a-Ca0.9B0.1O1.05/GaN interface | r2SCAN with hybrid band edges (remark: a learned potential made the glass; this method failed a lab check: barrier for electrons) | conduction band discontinuity (barrier for electrons) 1.501 eV
YRh contact to Ge (111) | r2SCAN with HSE06 band edges (remark: this method failed its lab check) | n-type barrier height 0.39 eV | p-type barrier height 0.27 eV
a-Zr0.9Hf0.1O2/3C-SiC interface | r2SCAN with hybrid band edges (remark: a learned potential made the glass; this method failed its lab check) | conduction band discontinuity (barrier for electrons) 2.061 eV | valence band discontinuity (barrier for holes) 1.294 eV
amorphous BeSiO3 on SiGe | r2SCAN with hybrid band edges (remark: a learned potential made the glass; this method failed its lab check) | conduction band discontinuity (barrier for electrons) 3.663 eV | valence band discontinuity (barrier for holes) 4.439 eV
Bi (0001) coating on β-YF3-structured YF3 (010) | r2SCAN+rVV10 with HSE06 band edges | n-type barrier height 3.58 eV
Ni3B contact to AlGaSb2 (001) | r2SCAN with HSE06 band edges (remark: this method failed its lab check) | n-type barrier height 0.43 eV | p-type barrier height 0.42 eV
Rh2P contact to InAlAs2 (001) | r2SCAN with HSE06 band edges (remark: this method failed its lab check) | n-type barrier height 0.75 eV | p-type barrier height 0.61 eV
TiN contact to ZnTe (001) | r2SCAN with HSE06 band edges (remark: this method failed a lab check: a barrier's change between two contacts on one III–V crystal; this method failed a lab check: a barrier's change between two nitrides or other such compounds on Si or Ge) | n-type barrier height 1.40 eV | p-type barrier height 0.56 eV
O as an interstitial at the interface of C54-TiSi2(311) on Si(111), 1.3×10¹⁴ per cm² | hybrid DFT (HSE06) (remark: an idealized interface; the same calculation in r2SCAN failed its lab check) | Schottky barrier height for electrons 0.33 eV | barrier height for hole injection from the contact 0.82 eV
MoB contact to c-BN (001) | r2SCAN with HSE06 band edges (remark: this method failed its lab check) | n-type barrier height 3.32 eV | p-type barrier height 2.46 eV
film of Pt (100) on SnO (001) | r2SCAN+rVV10 with HSE06 band edges (remark: this method failed a lab check: a barrier's change between two metals on one substrate) | n-type barrier height 0.19 eV | p-type barrier height 0.05 eV
Cmce Ga(111) on P6322 CaTa4O11(10-12) | r2SCAN+rVV10 with HSE06 band edges (remark: this method failed a lab check: a barrier's change between two metals on one substrate) | n-type barrier height 0.98 eV | p-type barrier height 3.97 eV
Cu (111) coating on rock salt-structured KCl (110) | r2SCAN+rVV10 with HSE06 band edges | n-type barrier height 2.70 eV
Ti3Ir contact to c-BN (001) | r2SCAN with HSE06 band edges (remark: this method failed its lab check) | n-type barrier height 3.34 eV | p-type barrier height 2.44 eV
Yb3Si5 contact to GaAs (100) | r2SCAN with HSE06 band edges (remark: this method failed a lab check: a barrier's change between two contacts on one III–V crystal; this method failed a lab check: a barrier's change between two nitrides or other such compounds on Si or Ge) | n-type barrier height 0.21 eV | p-type barrier height 1.02 eV
film of Cr (100) on hexagonal BN (0001) | r2SCAN+rVV10 with HSE06 band edges (remark: this method failed a lab check: a barrier's change between two metals on one substrate) | n-type barrier height 1.35 eV | p-type barrier height 4.16 eV